{"formula": "Sr(0001) [P63/mmc]/BP(111)B [F-43m] interface", "xc": "r2SCAN+rVV10", "remark": "this method failed a lab check: work of separation", "work per unit area to separate the interface into two free surfaces [J/m^2]": 2.68}